{"formula": "La5Si4", "sg": "P6/mmm", "xc": "r2SCAN", "formation energy [eV/atom]": -0.74}
{"formula": "La3TaN4", "sg": "#12", "xc": "PBEsol", "formation energy [eV/atom]": -1.38}
{"formula": "KNa11BiNb3O16", "sg": "#1", "xc": "r2SCAN", "formation energy [eV/atom]": -2.18}
{"formula": "half-Heusler ScNiSb", "sg": "#216", "xc": "r2SCAN", "formation energy [eV/atom]": -0.98}
{"formula": "barium pyrovanadate", "sg": "#2", "xc": "r2SCAN", "formation energy [eV/atom]": -3.05}
{"formula": "Hf29TiO32N18", "sg": "#8", "xc": "r2SCAN", "formation energy [eV/atom]": -3.02}
{"formula": "Pd2SiSb", "sg": "#11", "xc": "r2SCAN", "formation energy [eV/atom]": -0.40}
{"formula": "Zr2Ta2SnC3Sb", "sg": "R3m", "xc": "r2SCAN+rVV10", "formation energy [eV/atom]": -0.65}
{"formula": "Si6Se", "sg": "#63", "xc": "r2SCAN+rVV10", "formation energy [eV/atom]": -0.07}
{"formula": "MgSnN2", "sg": "R-3m", "xc": "r2SCAN+rVV10", "formation energy [eV/atom]": -0.52}
{"formula": "GaSnTaO6", "sg": "Pbcn", "xc": "HSE06", "formation energy [eV/atom]": -2.23}
{"formula": "NdRuGeF", "sg": "#129", "xc": "r2SCAN", "formation energy [eV/atom]": -1.90}
{"formula": "B5C6N5", "sg": "#187", "xc": "r2SCAN+rVV10", "formation energy [eV/atom]": -0.88}
{"formula": "K2Zn21Se22", "sg": "#1", "xc": "r2SCAN+rVV10", "formation energy [eV/atom]": -0.85}
{"formula": "TiRh11", "sg": "P-3m1", "xc": "r2SCAN", "formation energy [eV/atom]": -0.23}
{"formula": "CaHf7C4N4", "sg": "#160", "xc": "LDA", "formation energy [eV/atom]": -1.48}